Computed values

1. WReS3Se, sheet: DFT (PBEsol) density of states within about 0.2 eV of the Fermi energy 0.479 states/eV per atom